Q: What does B3LYP-D4/C-PCM give for the fourth intermediate in the aqueous cleavage of the Si-N bond of Si(NH2)2F-NHSiH3 (a cluster model of silicon nitride) by F⁻ (6 further explicit waters, etchant at 1 mol/L, associative path; at this point: adduct)?
A: The Si-N distance (bond to the leaving group) is 1.733 Å, the Si-O distance (new bond) is 1.602 Å and the angle between the new bond and the bond to the leaving group is 125 degrees.

Q: What does HSE06 ΔSCF on r2SCAN geometries give for H$_{i}$ in cubic boron arsenide [F$\bar{4}$3m, cubic] (charge -1, atom: B with 1 H at 1.20 Å and 3 As at 2.02 Å, 1.2 Å from the defect) (remark: such values missed their lab check, which had only other elements)?
A: The core-level B 1s binding-energy shift (relative to the perfect crystal) is -1.33 eV.

Q: What does DFT (r2SCAN) give for O interstitial in 2:1:2 (In:Ga:Zn) amorphous In-Ga-Zn oxide (at a site where it rests at charge 0 as a peroxide ion, with O bonded to Ga at 2.12 Å, In at 2.23 Å, and O bonded to Ga at 1.94 Å, Zn at 1.97 Å) (remark: a learned potential made the glass; not checked against measurements, and a related check on crystals missed; the RPA puts such levels lower in energy; one site in one model)?
A: The transition level below conduction band (0/-2) is 0.56 eV.

Task: estimate the r2SCAN+rVV10 result for fluorinated α-Al2O3(0001), with 15.3 bridging F per nm², after adsorbing 0.7 HF per nm² (1.37 nm² cell).
Answer: highest occupied level of the slab (relative to vacuum) -9.76 eV and lowest unoccupied level of the slab (relative to vacuum) -2.05 eV

Task: estimate the harmonic transition-state theory on RPBE//rev-vdW-DF2 result for H atom transfer from adsorbed CH$_2$CHC to the Al-terminated RuAl(100) surface, leaving CHCHC*.
Answer: log10 of the forward rate constant in s⁻¹ (200 °C) 0.0, log10 of the forward rate constant in s⁻¹ (300 °C) 2.3, log10 of the forward rate constant in s⁻¹ (400 °C) 3.9 and log10 of the backward rate constant in s⁻¹ (300 °C, per site at unit coverages) 5.2

Q: What does rev-vdW-DF2 give for CFO on Cu(111) (remark: this method missed its lab check)?
A: The formation energy (against H2O(g), CH4(g), HF(g) and H2(g)) is 2.42 eV.

Task: estimate the hybrid DFT (HSE06) result for Fe$_{i}$ in 4H-silicon carbide [P6$_3$mc, hexagonal] (4H polytype, charge 0, spin 1, about C3v symmetry, nucleus: Si with 4 C at 1.87 to 1.94 Å and 1 Fe at 2.33 Å, 2.33 Å from the atom with the most spin, mean of 3 alike).
Answer: net spin on the atom (in its Voronoi cell) -0.005 electrons, net p spin on the atom (in its PAW sphere) 0.005 electrons and net d spin on the atom (in its PAW sphere) -0.004 electrons

Q: What does DFT (r2SCAN) give for off-center substitutional Zr at the Cu site in copper dialuminide [I4/mcm, tetragonal] (remark: a host atom left its site as it relaxed; may depend on the cell's size)?
A: The relaxation volume (192-site supercell) is 21.1 Å³, the distance from the defect atom to the nearest Cu atom is 2.63 Å and the displacement of the Zr defect atom from the center of its site is 0.84 Å.

Q: What does HISS give for an N dangling bond (backed by two Si) with added H near the interface of SiO2 on Si3N4 (model 2) (0.9 Å into the a-Si$_3$N$_4$ from interface 2) (remark: one site in one model; a lower structure may be missing; not checked against measurements)?
A: The binding energy (positive if bound) relative to a free H atom (charge 0 before and after) is 4.96 eV, the binding energy (positive if bound) relative to a free H atom (Fermi level at the VBM of amorphous Si3N4) is 4.96 eV, the binding energy (positive if bound) relative to a free H atom (Fermi level at mid-gap of amorphous Si3N4) is 3.89 eV and the binding energy (positive if bound) relative to a free H atom (Fermi level at the CBM of amorphous Si3N4) is 1.26 eV.

Q: What does transition-state theory on HSE06-D3(BJ)//r2SCAN+rVV10 give for the reaction SiMe3(NMe2) → SiMe3* + NMe2* (SiMe3(NMe2) = (dimethylamino)trimethylsilane) on amorphous HfO2 with 6.7 F per nm² (1.19 nm² cell, gas at 10 Pa) (remark: r2SCAN+rVV10 missed its lab check on sticking probabilities; a lower path may exist; one patch of a glass that a learned potential made; the product can fall back, so it assumes a further step that takes 1 s; the slab has a lower form; with estimated vibrations)?
A: The log10 of the net rate per site in s⁻¹, ignoring competing reactions (150 °C) is -5.5, the log10 of the net rate per site in s⁻¹, ignoring competing reactions (250 °C) is -4.4, the log10 of the net rate per site in s⁻¹, ignoring competing reactions (350 °C) is -6.1 and the log10 of the net rate per site in s⁻¹, ignoring competing reactions (450 °C) is -7.4.

Task: estimate the PBEsol on r2SCAN geometries result for Zn diffusing interstitially in molybdenum disilicide [I4/mmm, tetragonal] (remark: not checked against measurements).
Answer: migration barrier (within the (001) plane) 2.47 eV and migration barrier (in all three dimensions) 3.36 eV

Task: estimate the HISS result for dangling bond on a silicon atom with two Si and one O nearest neighbors, in the vicinity of the HfSiO$_4$/Si(001) interface (0.6 Å into the Si from interface 2, the lower (001) face of Si against HfSiO4, total charge 0, reaction: Si• + H2 → Si-H + H) (remark: one path at one site in one model; the released atom ends up bonded, not free; the same calculation in HSE06 missed its lab check).
Answer: forward barrier 0.94 eV, reverse barrier 1.47 eV and reaction energy (final less initial state) -0.53 eV

Q: What does rev-vdW-DF2 give for the band of the rock of CH3 bonded to Si (mixed with the antisymmetric Si-C stretch of CH3 bonded to Si; skeletal bend at Si bonded to two C and two N; the 2nd highest in wavenumber of 4 such; one mode per cell) at the reacting site after the step N-H* + SiMe3(NMe2) → N-SiMe2(NMe2)* + CH4 on (0001) surface of β-Si$_3$N$_4$ bearing 6.0 NH$_2$ and 6.0 NH per square nanometer (cell area 1.5 nm²) (remark: not checked against measurements; the product may have lower forms)?
A: The infrared intensity (per cell, field normal to the surface) is 7.2 km/mol.

Task: estimate the HISS result for an O vacancy with 2 N in place of 2 O beside it near the interface of amorphous HfO$_2$ on amorphous In$_3$GaZn$_2$O$_8$ (0.5 Å into the a-In$_3$GaZn$_2$O$_8$ from interface 1) (remark: one site in one model; a lower structure may be missing; the defect moves or rebonds away from this site; a nearby site is lower; a lower state of another sort isn't counted; not checked against measurements).
Answer: passivation reaction energy (negative if exothermic) exchanging atoms with N2 molecules and O2 molecules (Fermi level at mid-gap of amorphous In3GaZn2O8) 5.69 eV

Q: What does PBEsol (partly with r2SCAN force constants) + T-matrix and Boltzmann transport give for Al$_{i}$ in indium phosphide (+3 charge state, excluding phonon scattering by free carriers) (remark: the same calculation in r2SCAN missed its lab check on dopants that give free carriers; the defect's scattering is probably a little low)?
A: The lattice thermal conductivity at 300 K (1e17 defects/cm³) is 50.9 W/(m K), the lattice thermal conductivity at 300 K (1e18 defects/cm³) is 48.9 W/(m K), the lattice thermal conductivity at 300 K (1e19 defects/cm³) is 37.6 W/(m K), the lattice thermal conductivity at 300 K (1e20 defects/cm³) is 19.8 W/(m K) and the lattice thermal conductivity at 300 K (1e21 defects/cm³) is 10.3 W/(m K).

Task: estimate the DFT (r2SCAN) result for an In atom (bonded to 6 O; 3.88 Å from the defect) at an O vacancy (charge 0; the missing O was bonded to 2 In and 1 Ga; nearest metals Ga at 1.5 Å, In at 1.8 Å, In at 2.4 Å, Zn at 3.2 Å and Zn at 3.2 Å) in a-InGaZnO$_4$ cooled at a rate of 3 × 10¹² K/s (remark: such values missed their lab check, which had only other elements; a learned potential made the glass).
Answer: quadrupole coupling C_Q of ¹¹⁵In -210 MHz and field-gradient asymmetry η 0.19